Computed values

formula & space group & system & functional & remark & result \\
\hline
tetragonal MgAu2Sn & P4/mmm, tetragonal & - & BEEF-vdW & - & lowest ω_opt(Γ) (< 0 if imaginary) 19.03 1/cm \\
monoclinic Hg3Zn3Se4Te2 & Cm, monoclinic & at 1.5 GPa & B1WC & - & theoretical band gap 0.7 eV \\
CsRbLa2O4 & P-6m2 & - & DFT-PBEsol & - & theoretical smallest direct gap 3.073 eV \\
tetragonal BeHg3S4 & I-42m, tetragonal & +0.5% biaxial strain in the (001) plane & DFT-r2SCAN & - & volume 22 A^3/atom \\
hexagonal RbBrF2 & P63/mmc, hexagonal & -2% biaxial strain in the (0001) plane & DFT-PBEsol & - & strain energy Es 1.401 meV/atom; mean biaxial stress (tension positive) -0.372 GPa \\
monoclinic Ba2Ga2O5 & C2/m, monoclinic & - & r2SCAN+D3(BJ)-ATM & - & volume 15 A^3/atom \\
Si3GeC6 & Cm & -0.75% biaxial strain in the (100) plane & PET-MAD-S 1.6 (machine-learned potential) & - & volume 10 A^3/atom \\
monoclinic ZrIr2Co & C2/m, monoclinic & - & MS-B86bl & - & density of states N(E) averaged over approximately EF ± 0.4 eV 0.811 states/eV per atom \\
orthorhombic HfCrPt4 & Pmmm, orthorhombic & - & DFT-PBEsol & not the ground state & incompressibility 222 GPa \\
TaW2Mo & Immm & - & DFT-HSE06 & - & incompressibility 290 GPa \\
Mg3SSe2 & Immm & -1% biaxial strain in the (001) plane & DFT (LDA) & - & strain energy Es 1.845 meV/atom; mean biaxial stress (tension positive) -1.567 GPa \\
orthorhombic Y2BiSbO8 & Cmmm, orthorhombic & - & DFT-r2SCAN & without LO-TO splitting & highest-frequency Γ mode without LO–TO splitting 729 1/cm \\
tetragonal Sr2Sc2O5 & P4/mmm, tetragonal & on the lattice of Ba2Sc2O5 & DFT-r2SCAN & - & mean nearest-neighbor separation 2.230 angstrom; mean distance between the Sr site and its first-shell neighbors 2.928 angstrom \\
trigonal Pd2CuSn2 & P-3m1, trigonal & - & WC & - & density of states N(E) averaged over approximately EF ± 0.2 eV 0.275 states/eV per atom \\
ZnSiAs2 & R3m & - & DFT-PBEsol & without LO-TO splitting & highest-frequency Γ mode without LO–TO splitting 426 1/cm \\
CsSnH & Ama2 & - & BLYP & - & formation enthalpy -0.3 eV per atom \\
Zr3Ga & Pm-3m & on the lattice of Zr3Sn & PBEsol+SOC & - & density of states N(E) averaged over approximately EF ± 0.2 eV 0.784 states/eV per atom; average band velocity magnitude at EF 3.325 10⁵ m/s \\
cubic NaLaAuSb & F-43m, cubic & - & DFT-r2SCAN & - & hole conductivity effective mass (directional harmonic mean) 0.380 m0 \\
Ba2Cd3Ag & R-3m & - & N12 & - & formation enthalpy -0.2 eV per atom \\
MgHfPt2 & Fm-3m & - & DFT-r2SCAN & - & crystallographic density Dx 14.55 g/cm3; mean nearest-neighbor separation 2.801 angstrom; a 6.469 angstrom; average Pt-site bond length (8 nearest neighbors) 2.801 angstrom \\
tetragonal Rh5Zn & P4/mmm, tetragonal & - & SevenNet-0 (machine-learned potential) & - & Voigt–Reuss–Hill shear modulus 47.43 GPa; E_Hill 131.6 GPa; elastic stiffness constant C11 286.5 GPa; elastic stiffness constant C12 122.7 GPa; elastic stiffness constant C13 174.9 GPa; elastic stiffness constant C33 224.6 GPa \\
NbMo5PtIr & Pmm2 & - & PET-MAD-S 1.6 (machine-learned potential) & without LO-TO splitting & highest-frequency Γ mode without LO–TO splitting 248 1/cm \\
tetragonal RhCu2Ga & P4/mmm, tetragonal & - & DFT (LDA) & - & formation enthalpy -0.3 eV per atom \\
rhombohedral MgHfO3 & R-3, rhombohedral & - & LDA (VWN) & - & theoretical band gap 4.9 eV \\